First-principles data

a regular Si-Si bond with added H and Cl near the interface of SiO2 on Si(001) (model 2), 1.9 Å into the Si from interface 1 | r2SCAN (remark: one site in one model; one charge is only metastable; the same calculation in HSE06 missed its lab check) | thermodynamic transition level ε(+2/+1) relative to the Si valence band maximum: -0.48 eV | thermodynamic transition level ε(+2/0) relative to the Si valence band maximum: -1.06 eV | thermodynamic transition level ε(+1/0) relative to the Si valence band maximum: -1.63 eV